First-principles data

At the PBEsol on r2SCAN geometries level, nickel diffusion via vacancies in Pd2Si (space group P-62m) (on Pd's site, paired with a vacancy of Pd) (remark: the same calculation in r2SCAN missed its lab check) shows an activation energy of diffusion at a fixed vacancy concentration of 1.32 eV.
At the harmonic transition-state theory on optB88-vdW//rev-vdW-DF2 level, the elementary step *SiHCl3 → *SiHCl2 + *Cl on the Ni/Si-terminated (010) facet of NiSi in the cell setting with b < a < c (remark: the same calculation in rev-vdW-DF2 missed its lab check on barriers) shows a log10 of the forward rate constant in s⁻¹ (200 °C) of 10.1, a log10 of the forward rate constant in s⁻¹ (300 °C) of 10.6, a log10 of the forward rate constant in s⁻¹ (400 °C) of 10.9, a log10 of the backward rate constant in s⁻¹ (300 °C, per site at unit coverages) of 5.0 and a log10 of the reaction probability per collision from the gas (300 °C) of 0.0.
At the r2SCAN meta-GGA level, lithium diffusion via vacancies in TaB2 (space group P6/mmm) (on Ta's site, paired with a vacancy of Ta) (remark: this method missed its lab check; the ideal crystal is unstable in this method) shows an activation energy of diffusion at a fixed vacancy concentration of 6.17 eV.
At the r2SCAN meta-GGA level, an O atom (bonded to 1 In and 3 Zn; 2.74 Å from the defect) at interstitial H (charge -1; as H on metal; nearest metals In at 1.9 Å, In at 2.0 Å, In at 2.2 Å, In at 3.0 Å and Zn at 3.3 Å) in amorphous In-Zn oxide (In:Zn = 2:1) (remark: such values missed their lab check; a learned potential made the glass; usually not the lowest form at this charge; includes a lasting rearrangement of the glass) shows a quadrupole coupling C_Q of ¹⁷O of -1.92 MHz and a field-gradient asymmetry η of 0.79.
According to r2SCAN meta-GGA, Pb segregated at the Σ9 (114)[1-10] symmetric tilt grain boundary in bcc Mo (substituting for Mo 1.5 Å from the boundary plane, one solute atom per 0.84 nm²) (remark: this method missed its lab check) has a segregation energy from a substitutional site in bulk Mo (negative if bound) of -0.54 eV.
According to r2SCAN meta-GGA, an O atom (of a hydroxyl; neighbours Ga at 1.99 Å (which has 3 O), Zn at 2.01 Å (4 O), Zn at 2.08 Å (4 O); H at 1.033 Å; 1.03 Å from the defect) at interstitial H (charge -1; as a hydroxyl; nearest metals Ga at 2.4 Å, Zn at 2.5 Å, Zn at 2.5 Å, Zn at 2.7 Å and Zn at 2.7 Å) in amorphous gallium-zinc oxide (1:2 Ga:Zn) (remark: not checked against measurements; a learned potential made the glass; metals trap two of the electrons, and in HSE06 such forms are almost never as stable as charge +1; includes a lasting rearrangement of the glass; without the cell's charged background, about 0.2 eV higher per unit of positive charge; with the core hole its sign may differ) has an initial-state O 1s binding-energy shift (relative to its element's mean in the defect-free film) of 0.67 eV and an initial-state O 1s binding-energy shift (relative to the same atom without the defect) of 1.28 eV.
At the r2SCAN on r2SCAN+rVV10 geometries level, a surface Si atom (bonded to Si and 4 Ti, and to Ti of the adsorbate; 0.1 Å below the adsorbate-free surface's top heavy atom; one of 2 alike) beside intact adsorbed TiBr4 on bare C54-TiSi2(001) (coverage 0.64 per nm²) (remark: the thin slab distorts; the surface is metastable, as it has a lower form; partly dissociated, with a bond stretched by over 18%) shows a Bader charge of Si (ground state) of -0.59 e and a Bader charge of Si (with the core hole, counting its charge) of -1.14 e.
At the r2SCAN+rVV10 level, an O vacancy near the interface of HfO2/SiO2 on Si0.75Ge0.25(001) strained to Si (0.3 Å into the Si0.75Ge0.25 from interface 1, the upper (001) face of Si0.75Ge0.25 against SiO2, total charge 0, reaction: Si-Si + H2S → Si-SH + H-Si) (remark: one path at one site in one model; an end point may not be fully relaxed; the path dips below its end; not checked against measurements) shows an energy of the final state relative to the neutral site alone and H2S in the gas of 0.16 eV.
According to rev-vdW-DF2, an ordered monolayer of the amine C10H6F17N (R-NH2 → RNH2*, R = 1H,1H,2H,2H-perfluorodecyl) on bare NiAl(110) (2.47 molecules per nm², 2 per cell) (remark: this kind of calculation missed its lab check) has a monolayer thickness (from the uncoated surface's top atom to the molecules', not counting H) of 11.2 Å.
According to rev-vdW-DF2, Rh(CH2CHCH2)(CO) adsorbed on Si-terminated MnP-type RhSi(011) (axes b < a < c) precovered with 15.2 Si per nm² (1.58 nm² cell) (remark: this method missed its lab check on clean surfaces; the clean surface was searched harder than the layer) has a change in adsorption energy from the clean surface (positive if weaker) of 0.31 eV.
According to HSE06 hybrid DFT, N on O's site next to a vacancy of Mg in MgO (space group Fm-3m) (charge -1, spin 1, about C2v symmetry, nucleus: O with 6 Mg at 2.09 to 2.11 Å, 3.01 Å from the atom with the most spin, mean of 2 alike) (remark: the sign means little, as η is near 1) has a quadrupole coupling eQVzz/h of ¹⁷O of -0.31 MHz and a field-gradient asymmetry η of 0.91.
At the PBEsol (partly with r2SCAN force constants) + T-matrix and Boltzmann transport level, molybdenum at an interstitial site (Mo_i) in zinc-blende BN (neutral, 1e20 defects/cm³, 300 K, relaxation-time approximation) (remark: the same calculation in r2SCAN missed its lab check; from a small supercell, whose images affect the defect strongly) shows a phonon frequency (below which 50% of the heat is carried) of 9.9 THz and a phonon mean free path (below which 50% of the heat is carried) of 45 nm.
According to r2SCAN+rVV10, Y-doped tetragonal (P42/nmc) HfO2 with Y on 6.25% of cation sites and compensating vacancies on 1.56% of O sites (clamped to the polar phase's (001) plane at 0% biaxial strain, in its own lowest orientation, one quasi-random Hf30Y2O63 cell) (remark: the tetragonal cell is distorted, and is tetragonal only on average) has a volume per cation site of 33.55 Å³.
At the B3LYP-D4/C-PCM level, the fifth transition state in the aqueous cleavage of the Si-O bond of SiF3-OSiH3 (a cluster model of SiO2) by H3PO4 (2 further explicit waters, etchant at 1 mol/L, associative path; at this point: Si-O breaks) shows a Si-O distance (bond to the leaving group) of 2.906 Å and a magnitude of the imaginary frequency of 60 cm-1.
At the r2SCAN meta-GGA level, F bound to the V vacancy in VC (space group Fm-3m) (F next to 5 V and 10 C, host C displaced off the lattice sites, including the vacancy's formation, F taken from HF with release of H2, removed V referred to the pure element) (remark: not checked against measurements; run without spin, though r2SCAN would give the crystal moments) shows a solution energy (without zero-point energy) of 3.75 eV and a solution energy (with zero-point energy) of 3.69 eV.
At the HSE06 (relaxed in HSE06) level, H interstitial in 1:1:1 (In:Sn:Zn) amorphous In-Sn-Zn oxide (150-atom sample no. 2, Fermi level at the conduction band minimum, against ½H2) (remark: a learned potential made the glass; not checked against measurements) shows a formation energy at the most stable site (charge +1) of -1.57 eV and a formation energy at the most stable site (charge -1, counting only the hydride at -1) of 0.82 eV.
At the r2SCAN meta-GGA level, interstitial Au in B4C (space group Cm) (remark: the spin is unsure; a lower state may be missing; this charge state isn't settled) shows a local moment on the Au atom (charge +2, in its PAW sphere) of 0.15 μB and a local moment on the Au atom (charge -2, in its PAW sphere) of 0.10 μB.
According to LAK on r2SCAN geometries, AlAs (F-43m) with Mg on 6.25% of the Al sites (1.4×10²¹ cm⁻³) (periodic array of neutral dopants, at the undoped r2SCAN lattice, no spin-orbit coupling) (remark: the same calculation in HSE06 missed its lab check) has an optical effective mass (undoped host with as many holes in rigid bands) of 0.593 m_e and a unscreened plasma energy (undoped host with as many holes in rigid bands) of 1.78 eV.
According to HSE06 hybrid DFT, the lutetium–copper complex (Lu_Hf–Cu_i) in monoclinic HfO2 (space group P21/c) (charge -1, spin 1/2, about C1 symmetry, nucleus: Hf with 7 O at 2.07 to 2.28 Å and 1 Cu at 2.69 Å, 2.69 Å from the atom with the most spin) (remark: this charge is never the stable one) has a net spin on the atom (in its Voronoi cell) of 0.100 electrons, a net s spin on the atom (in its PAW sphere) of 0.001 electrons, a net p spin on the atom (in its PAW sphere) of 0.002 electrons and a net d spin on the atom (in its PAW sphere) of 0.086 electrons.
According to HSE06 hybrid DFT, the calcium–vacancy complex (Ca_Al–V_Al) in AlN (net spin 2 μB at charge -2 and 1 μB at charge -3, in a metastable form at charge -2) (remark: the pair isn't bound at some charges) has a transition level above valence band (-2/-3) of 2.62 eV and a transition level below conduction band (-2/-3) of 2.97 eV.
According to RPBE on rescaled r2SCAN geometries, B bound to the Al vacancy in Ta2AlC (space group P63/mmc) (B next to 4 Al and 6 Ta, including the vacancy's formation, B taken from B2H6 with release of H2, removed Al referred to the pure element) (remark: not checked against measurements) has a solution energy (without zero-point energy) of 2.63 eV and a solution energy (with zero-point energy from r2SCAN) of 2.25 eV.
At the r2SCAN meta-GGA level, interstitial B in zinc-blende InAs (space group F-43m) (charge +1) (remark: the host's gap nearly or wholly closes in this functional) shows a stretching force constant between B and As (the nearest As) of 24.3 eV/Å², a stretching force constant between B and In (the nearest In) of 9.5 eV/Å² and a stretching force constant between B and In (the 2nd to 4th nearest In) of 0.3 eV/Å².
According to r2SCAN on HSE06 geometries, Ir on Ti's site in rutile TiO2 (space group P42/mnm) (charge 0, spin 1/2, about C2h symmetry, nucleus: O with 3 Ti at 1.94 to 1.99 Å, 4.08 Å from the atom with the most spin, mean of 4 alike) (remark: in a test radical the isotropic part was over 25% off the all-electron value) has an isotropic ¹⁷O hyperfine coupling a of -0.93 MHz and an axial ¹⁷O hyperfine coupling b (A∥ = a + 2b) of -0.72 MHz.
According to LAK with a full core hole on r2SCAN geometries, an O atom (neighbours Zn at 1.85 Å (which has 4 O), In at 2.04 Å (5 O), In at 2.04 Å (6 O)) in amorphous indium-zinc oxide (5:1 In:Zn) (defect-free, quenched sample 4, 1 eV broadening, energy scale calibrated to ZnO's measured peak) (remark: such values missed their lab check; a learned potential made the glass) has an onset of the O K-edge absorption (where the cross-section reaches 0.25 Mb) of 531.58 eV, a centroid of the O K-edge absorption (over 528 to 548 eV) of 538.53 eV, a peak energy of the O K-edge absorption (1st of 3 peaks) of 533.8 eV, a peak energy of the O K-edge absorption (2nd of 3 peaks) of 535.2 eV and a peak energy of the O K-edge absorption (3rd of 3 peaks) of 539.1 eV.
According to DD-RSH-CAM, oxygen at an interstitial site (O_i) in Ge4SeS3 (space group P-1) (an ordered alloy) (remark: a further charge may be stable; a lower state may be missing; this method missed its lab check) has a highest stable charge of 0.00 e and a lowest stable charge of -2 e.
According to r2SCAN+rVV10, an F atom (bonded to Ge of the surface; F-surface Ge 1.80 Å) of reacted XeF2 (split into Xe (with no bond to the surface) and 2 × F (on Ge)) on H/Ge(100)-(2×1) (1 ML, one H per dimer atom) (coverage 0.78 per nm²) (remark: other products may be lower) has a height above the adsorbate-free surface's top heavy atom of 0.1 Å.
According to r2SCAN with semicore states, an O atom (bonded to 1 In and 2 Ga at 1.88 to 2.22 Å) in amorphous In-Ga oxide (In:Ga = 2:1) (defect-free, quenched sample 7) (remark: such values missed their lab check; a learned potential made the glass) has a quadrupole coupling C_Q of ¹⁷O of 2.87 MHz.
According to PBE0-D3(BJ) on r2SCAN+rVV10 geometries, one He atom in a-Ta3N5 (at one cell's lowest site, centred 2.53 Å from the nearest atom of the undisturbed glass, closest contact He to N 2.57 Å) (remark: not checked against measurements; a learned potential made the glass) has a solution energy (from the free gas, negative if bound) of 0.27 eV.
According to PBEsol on HSE06 geometries, silver at an interstitial site (Ag_i) in β-Si3N4 (space group P63/m) (charge -2, spin 1/2, about Cs symmetry, nucleus: Ag with 6 N at 2.55 to 2.89 Å and 5 Si at 2.63 to 2.92 Å, part of the defect, 2.7 Å from the atom with the most spin) (remark: this charge is never the stable one) has a net spin on the atom (in its Voronoi cell) of 0.141 electrons.
According to r2SCAN ΔSCF on r2SCAN+rVV10 geometries, an O atom (in C2H3O; bonded to C, and to Pt of the surface) of reacted acetic acid (split into C2H3O (on O and Pt) and OH (on Pt)) on Pt(111)-(2×2) with 0.25 ML of O in fcc sites (coverage 0.94 per nm²) (remark: not checked against measurements; other products may be lower) has a core-level O 1s binding-energy shift (relative to O bonded to C in gaseous AcOH, after adding the adsorbate-free surface's work function) of -1.49 eV, an initial-state part of the O 1s shift (relative to O bonded to C in gaseous AcOH, after adding the adsorbate-free surface's work function) of 2.05 eV and a final-state (screening) part of the O 1s shift (relative to O bonded to C in gaseous AcOH, after adding the adsorbate-free surface's work function) of -3.54 eV.
According to rev-vdW-DF2, the band of the antisymmetric deformation of CH3 bonded to O (4 modes per cell) at the reacting site after the step Si-H* + SiPh(OMe)3 → Si-SiPh(OMe)2* + MeOH on Si(100)-(2×1), with one H on each dimer atom (1.2 nm² cell) (remark: the product may have lower forms) has a harmonic wavenumber (intensity-weighted mean) of 1436 cm-1.
According to DFT-LDA, antipolar orthorhombic (Pbca) ZrO2 doped with 6.25 cat.% Ga, charge-compensated by oxygen vacancies on 1.56% of the O sites (clamped to the polar phase's (001) plane at -1% biaxial strain, in its own lowest orientation, one quasi-random Zr30Ga2O63 cell) (remark: not checked against measurements) has a theoretical band gap (counting any defect levels) of 3.7 eV.